Calculated properties

r2SCAN gives PdInTaO₆ [P4₂nm, No. 102] (at a temperature of 300 K) a median mean free path of heat-carrying phonons of 90 nm, a median speed of heat-carrying phonons of 3.2 km s⁻¹ and a median relaxation time of heat-carrying phonons of 25 ps.

r2SCAN predicts that SrAl₂Sb₂O₇ [R32, No. 155] (at a temperature of 600 K) has a median mean free path of heat-carrying phonons of 12 nm, a median speed of heat-carrying phonons of 2.4 km s⁻¹ and a median relaxation time of heat-carrying phonons of 5.1 ps.

r2SCAN predicts that SrCa₂WN₄ [Pmn2₁, No. 31] (at a temperature of 600 K) has a median mean free path of heat-carrying phonons of 22 nm, a median speed of heat-carrying phonons of 2.6 km s⁻¹ and a median relaxation time of heat-carrying phonons of 8.1 ps.

r2SCAN predicts that Y3ScS6 [R-3] (at 600 K) has a median mean free path of heat-carrying phonons of 43 nm, a median speed of heat-carrying phonons of 2.7 km s⁻¹ and a median relaxation time of heat-carrying phonons of 12 ps.

r2SCAN gives L12 Cu₃Al [Pm3̄m, No. 221] (at a temperature of 300 K) a median mean free path of heat-carrying phonons of 17 nm, a median speed of heat-carrying phonons of 2.9 km s⁻¹ and a median relaxation time of heat-carrying phonons of 5.7 ps.

r2SCAN predicts that Ba₃MgGeN₄ [Pnna, No. 52] (at a temperature of 600 K) has a median mean free path of heat-carrying phonons of 7.3 nm, a median speed of heat-carrying phonons of 2.0 km s⁻¹ and a median relaxation time of heat-carrying phonons of 3.5 ps.

r2SCAN predicts that Li₂GeO₃ [Cmc2₁, No. 36] (at a temperature of 600 K) has a median mean free path of heat-carrying phonons of 18 nm, a median speed of heat-carrying phonons of 3.3 km s⁻¹ and a median relaxation time of heat-carrying phonons of 5.4 ps.

r2SCAN gives Y2WO6 [P2/c] (at 300 K) a median mean free path of heat-carrying phonons of 42 nm, a median speed of heat-carrying phonons of 3.1 km s⁻¹ and a median relaxation time of heat-carrying phonons of 12 ps.

r2SCAN gives ZnMnScS4 [Imma] (at 300 K) a median mean free path of heat-carrying phonons of 60 nm, a median speed of heat-carrying phonons of 3.1 km s⁻¹ and a median relaxation time of heat-carrying phonons of 21 ps.

r2SCAN+rVV10 predicts that ordered CuGaTe₁.₅S₀.₅ [C2, No. 5] (at a temperature of 600 K) has a median mean free path of heat-carrying phonons of 53 nm, a median speed of heat-carrying phonons of 2.1 km s⁻¹ and a median relaxation time of heat-carrying phonons of 24 ps.

r2SCAN+rVV10 gives 3R-MoSeS (at a temperature of 300 K) a median mean free path of heat-carrying phonons of 140 nm, a median speed of heat-carrying phonons of 3.2 km s⁻¹ and a median relaxation time of heat-carrying phonons of 31 ps.

r2SCAN+U predicts that BiNi₂FeO₆ [R3, No. 146] (at a temperature of 300 K) has a median mean free path of heat-carrying phonons of 100 nm, a median speed of heat-carrying phonons of 3.1 km s⁻¹ and a median relaxation time of heat-carrying phonons of 26 ps.

r2SCAN predicts that Cu2Sc2Ge4O13 [P21/m] (at 300 K) has a median mean free path of heat-carrying phonons of 58 nm, a median speed of heat-carrying phonons of 2.6 km s⁻¹ and a median relaxation time of heat-carrying phonons of 14 ps.

r2SCAN gives rocksalt NaF [Fm3̄m, No. 225] (at a temperature of 300 K) a median mean free path of heat-carrying phonons of 16 nm, a median speed of heat-carrying phonons of 3.2 km s⁻¹ and a median relaxation time of heat-carrying phonons of 4.5 ps.

r2SCAN predicts that BiAl₂SbO₈ [Cmmm, No. 65] (at a temperature of 600 K) has a median mean free path of heat-carrying phonons of 27 nm, a median speed of heat-carrying phonons of 3.6 km s⁻¹ and a median relaxation time of heat-carrying phonons of 6.6 ps.

r2SCAN gives Sr6YAl(BO3)6 [R-3] (at 600 K) a median mean free path of heat-carrying phonons of 11 nm, a median speed of heat-carrying phonons of 3.1 km s⁻¹ and a median relaxation time of heat-carrying phonons of 2.9 ps.

r2SCAN+U gives Zn₃CoO₄ [Pmn2₁, No. 31] (at a temperature of 300 K) a median mean free path of heat-carrying phonons of 110 nm, a median speed of heat-carrying phonons of 2.7 km s⁻¹ and a median relaxation time of heat-carrying phonons of 43 ps.

r2SCAN gives AgCu2TaS4 [P-42m] (at 600 K) a median mean free path of heat-carrying phonons of 52 nm, a median speed of heat-carrying phonons of 1.9 km s⁻¹ and a median relaxation time of heat-carrying phonons of 22 ps.

r2SCAN+rVV10 predicts that LaScSe₃ [Pnma, No. 62] (at a temperature of 300 K) has a median mean free path of heat-carrying phonons of 9.0 nm, a median speed of heat-carrying phonons of 1.9 km s⁻¹ and a median relaxation time of heat-carrying phonons of 4.8 ps.

r2SCAN gives Ag₂PdCr₂S₆ [C2/m, No. 12] (at a temperature of 300 K) a median mean free path of heat-carrying phonons of 20 nm, a median speed of heat-carrying phonons of 2.6 km s⁻¹ and a median relaxation time of heat-carrying phonons of 7.8 ps.

r2SCAN gives SrCu₂GeS₄ [C2, No. 5] (at a temperature of 300 K) a median mean free path of heat-carrying phonons of 15 nm, a median speed of heat-carrying phonons of 2.1 km s⁻¹ and a median relaxation time of heat-carrying phonons of 6.2 ps.

r2SCAN+rVV10 gives Cu2ZnGeTe4 [I-42m] (at 300 K) a median mean free path of heat-carrying phonons of 140 nm, a median speed of heat-carrying phonons of 2.0 km s⁻¹ and a median relaxation time of heat-carrying phonons of 77 ps.

r2SCAN predicts that wurtzite-derived Zn₂PN₃ (at a temperature of 600 K) has a median mean free path of heat-carrying phonons of 120 nm, a median speed of heat-carrying phonons of 4.0 km s⁻¹ and a median relaxation time of heat-carrying phonons of 25 ps.

r2SCAN gives La₂SiO₄Se [Pbcm, No. 57] (at a temperature of 300 K) a median mean free path of heat-carrying phonons of 7.5 nm, a median speed of heat-carrying phonons of 2.0 km s⁻¹ and a median relaxation time of heat-carrying phonons of 4.6 ps.